With B1WC, we obtain for monoclinic Cd$_{4}$S$_{3}$SeTe$_{2}$Zn$_{2}$ [C2, No. 5] (remark: doubtful: it includes the strain energy of another functional's geometry) an energy of mixing from Cd2ZnS2Te and Cd2ZnSe2Te in the Imm2 structure of 1.609 meV/atom.